DFT results

MoAs2S (C2/m) was studied in DFT (r2SCAN), where its mean Bader basin volume (Mo) equals 13.2 Å³, its mean Bader basin volume (As) equals 22.9 Å³ and its mean Bader basin volume (S) equals 21.5 Å³.